{"compound": "CoNi2Pd", "space_group": "P4/mmm", "method": "r²SCAN", "logarithmic derivative of the magnetic moment with respect to volume": 0.51, "bulk modulus of elasticity [GPa]": 208}
{"compound": "AuIr5S8", "space_group": "F-43m", "method": "r²SCAN", "logarithmic derivative of the magnetic moment with respect to volume": 0.13, "bulk modulus of elasticity [GPa]": 141}
{"compound": "GaCo2LaN", "space_group": "Cmcm", "method": "r²SCAN", "logarithmic derivative of the magnetic moment with respect to volume": 1.67, "bulk modulus of elasticity [GPa]": 121}
{"compound": "Sr8NiAu2", "space_group": "C2/m", "method": "r²SCAN", "logarithmic derivative of the magnetic moment with respect to volume": 7.72, "bulk modulus of elasticity [GPa]": 21.3}